First-principles data

## Si(111) covered by 1 ML H (one per top Si atom), etch step (*Si)3SiH + H2(g) → (*Si)2SiH2 + *SiH (H2 breaking the Si-Si back bond), surface unit cell of 1.15 nm²
rev-vdW-DF2//r2SCAN+rVV10 results
remark: not checked against measurements
reactant adsorption energy before reaction (negative means binding): -0.03 eV
reaction energy relative to the separated reactants: 0.85 eV

## amorphous SiO$_{2}$ slab terminated with OH at an areal density of 4.1 nm⁻², etch step (*O)2SiF2 + CH2F2(g) → (*O)SiF3 + *OCH2F (CH2F2 breaking the Si-O back bond; once the site has reacted with 1 HF), 1.45 nm² slab cell, reaction at the Si with starting bonds of 1.57 and 1.58 Å to F and 1.60 and 1.61 Å to O, of which the 1.61 Å one is cleaved
r2SCAN+rVV10 results
remark: not checked against measurements; one patch of a glass that a learned potential made; one site of one small amorphous model; the surface is metastable, as it has a lower form
E$_{ads}$ of the reactant (negative if bound): -0.48 eV
product energy relative to the separated reactants: -0.46 eV
reaction energy E$_{rxn}$ of product formation at the best site located, referenced to infinitely separated reactants: -0.57 eV